| crystal | symmetry | case | theory | result |
|---|---|---|---|---|
| trigonal NiWSe₂Cl₂ | #156 | temperature: 300 | Boltzmann equation in r²SCAN+rVV10 | mean width of the phonons, as a share of their frequency, in r2SCAN with dispersion forces at 300 K 0.6 %; share of the lattice thermal conductivity that is tunnelling between modes at 300 K by the Boltzmann equation in r2SCAN 0.48 % |
| Mg3Zn9As8 | I212121 | temperature: 300 | Boltzmann equation in r²SCAN+rVV10 | mean width of the phonons, as a share of their frequency, in r2SCAN with dispersion forces at 300 K 8.1 % |
| monoclinic Rb₂BeSnTe₄ | #15 | temperature: 300 | Boltzmann equation in r²SCAN+rVV10 | mean width of the phonons, as a share of their frequency, in r2SCAN with dispersion forces at 300 K 9.7 % |
| tetragonal HgZn₂Be₇Te₁₀ | #115 | temperature: 300 | Boltzmann equation in r²SCAN+rVV10 | mean width of the phonons, as a share of their frequency, in r2SCAN with dispersion forces at 300 K 1.0 %; share of the lattice thermal conductivity that is tunnelling between modes at 300 K by the Boltzmann equation in r2SCAN 1.98 % |
| HgCd3Se4 | P-4m2 | temperature: 300 | Boltzmann equation in r²SCAN+rVV10 | mean width of the phonons, as a share of their frequency, in r2SCAN with dispersion forces at 300 K 5.1 %; share of the lattice thermal conductivity that is tunnelling between modes at 300 K by the Boltzmann equation in r2SCAN 11.29 % |
| orthorhombic CsDy₃Se₅ | #62 | temperature: 300 | Boltzmann equation in r²SCAN+rVV10 | mean width of the phonons, as a share of their frequency, in r2SCAN with dispersion forces at 300 K 2.0 %; share of the lattice thermal conductivity that is tunnelling between modes in r2SCAN with dispersion forces at 300 K 13 % |
| Mg8CuAg7Sb8 | F-43m | - | Boltzmann equation in r²SCAN+rVV10 | mean width of the phonons, as a share of their frequency, in r2SCAN with dispersion forces at 300 K 2.8 % |
| trigonal Ta₂CS₂ | #156 | temperature: 300 | Boltzmann equation in r²SCAN+rVV10 | mean width of the phonons, as a share of their frequency, in r2SCAN with dispersion forces at 300 K 0.2 %; share of the lattice thermal conductivity that is tunnelling between modes at 300 K by the Boltzmann equation in r2SCAN 0.04 % |